{"compound": "Al5As3Se3", "space_group": "Pmm2", "method": "r2SCANh", "calculated energy gap [eV]": 2.2}
{"compound": "monoclinic BiO3Sc", "method": "DD-RSH-CAM with spin-orbit coupling", "calculated energy gap [eV]": 4.2}
{"compound": "calcium gold germanide (CaAu3Ge)", "space_group": "P4/nmm", "method": "r2SCAN+rVV10", "calculated energy gap [eV]": 0.0}
{"compound": "ordered Mg0.25Cd0.75Se", "space_group": "I-42m", "method": "HSE", "calculated energy gap [eV]": 2.0}